1. amorphous InGaZnO4 cooled from the melt at 270 K/ps, O atom (bonded to 2 In and 1 Zn; 2.56 Å from the defect) at interstitial H (charge -1; as a hydroxyl; nearest metals In at 2.5 Å, In at 2.5 Å, In at 2.8 Å, Zn at 2.8 Å and In at 3.0 Å): LAK on r²SCAN geometries (remark: such values missed their lab check; a learned potential made the glass; metals trap two of the electrons, and in HSE06 such forms are almost never as stable as charge +1) NQCC C_Q for ¹⁷O -4.25 MHz
2. antiparallel bilayer of SnSe2 on GaSe midway between AbbA BaC and AbbA CbA stacking, sites lettered from the bottom, anions in capitals, strained to a common lattice: LDA (remark: not checked against measurements) ΔE_stack w.r.t. AbbA BaC 13.41 meV per unit cell, interlayer gap Δz between the interfacial atomic planes 3.111 Å, potential step ΔV (upper minus lower vacuum) -91.8 mV